With PBE, we obtain for LiReO$_{4}$ (lithium perrhenate) (P6$_{3}$mc, #186) a net magnetization of 0.00 μB per atom.
With r2SCAN+rVV10, we obtain for SnIn$_{4}$TeSe$_{4}$ (R3m, #160) a net magnetization of 0.00 μB per atom.
With HSE06, we obtain for Zr$_{2}$BaO$_{5}$ (Cmmm, #65) a net magnetization of 0.00 μB per atom.
Calculations on MnRhO4 (P-421m) with r2SCAN+U yield a net magnetization of 0.00 μB per atom.
Calculations on ZnNi$_{2}$Sm (Pmma, #51) with PBE (remark: 4f moments left out) yield a net magnetization of 0.00 μB per atom.
Calculations on CuCs$_{3}$F$_{5}$ (C2/c, #15) with r²SCAN yield a net magnetization of 0.00 μB per atom.
With r2SCAN+rVV10, we obtain for YPb$_{2}$AgSe$_{4}$ (Cmmm, #65) a net magnetization of 0.00 μB per atom.
With PBE, we obtain for Nb3Ni (Pm-3n) a net magnetization of 0.00 μB per atom.
With r2SCAN+U+rVV10, we obtain for MoLiK$_{2}$Cl$_{6}$ (R3, #146) (remark: the magnetic order is undecided) a net magnetization of 0.10 μB per atom.
With r²SCAN, we obtain for ZnRh$_{5}$KP$_{2}$ (P4/mmm, #123) (remark: the magnetic order is undecided) a net magnetization of 0.00 μB per atom.
With r2SCAN+U, we obtain for CoCaLiF$_{6}$ (C2/c, #15) (remark: the magnetic order is undecided) a net magnetization of 0.00 μB per atom.
Calculations on RbZrS2 (R-3m) with r2SCAN+rVV10 yield a net magnetization of 0.00 μB per atom.
With PBE, we obtain for Sc$_{3}$Lu$_{2}$O$_{7}$ (C2/m, #12) a net magnetization of 0.00 μB per atom.
Calculations on NbO (niobium monoxide) (P-62m, #189) with PBE yield a net magnetization of 0.00 μB per atom.
Calculations on tetragonal Ruddlesden–Popper La4310 with r2SCAN+U (remark: the magnetic order is undecided) yield a net magnetization of 0.24 μB per atom.
Calculations on CrBaRb$_{2}$I$_{6}$ (P2$_{1}$, #4) with r2SCAN+rVV10 yield a net magnetization of 0.00 μB per atom.
Calculations on Fe$_{2}$Ra$_{2}$OS$_{2}$F$_{2}$ (I4/mmm, #139) with r²SCAN yield a net magnetization of 0.00 μB per atom.
With r2SCAN+rVV10, we obtain for CsNO$_{3}$ (cesium nitrate) (P6$_{3}$mc, #186) a net magnetization of 0.00 μB per atom.
With r²SCAN, we obtain for Fe$_{3}$Ti$_{3}$C (P4/mmm, #123) a net magnetization of 0.44 μB per atom.
With r²SCAN, we obtain for SnAuAc (P6$_{3}$mc, #186) a net magnetization of 0.00 μB per atom.
Calculations on Hg$_{2}$SiO$_{6}$C (Pmc2$_{1}$, #26) with r²SCAN yield a net magnetization of 0.00 μB per atom.
Calculations on NiNa$_{5}$S$_{4}$ (I-42m, #121) with BEEF-vdW yield a net magnetization of 0.00 μB per atom.
Calculations on HfTaMoRe3 (P-3m1) with r²SCAN yield a net magnetization of 0.00 μB per atom.
Calculations on monoclinic copper(II) fluoride with r2SCAN+rVV10 yield a net magnetization of 0.00 μB per atom.
With r²SCAN, we obtain for PbRaBr$_{4}$ (R-3m, #166) a net magnetization of 0.00 μB per atom.
Calculations on K2PtCl6-type rubidium hexachlorotellurate with HSEsol yield a net magnetization of 0.00 μB per atom.
With HSE06, we obtain for TaTl$_{3}$O$_{4}$ (Pmn2$_{1}$, #31) a net magnetization of 0.00 μB per atom.
Calculations on Al$_{3}$Zr$_{5}$ (P6$_{3}$/mcm, #193) with r²SCAN yield a net magnetization of 0.00 μB per atom.
With PBEsol, we obtain for TiPd (P21/m) a net magnetization of 0.00 μB per atom.
Calculations on NiCuS$_{6}$ (Pnn2, #34) with r2SCAN+rVV10 yield a net magnetization of 0.00 μB per atom.
Calculations on NiBa$_{3}$S$_{5}$ (I4/mcm, #140) with r²SCAN yield a net magnetization of 0.22 μB per atom.
Calculations on SnMnF$_{6}$ (R-3, #148) with r²SCAN yield a net magnetization of 0.00 μB per atom.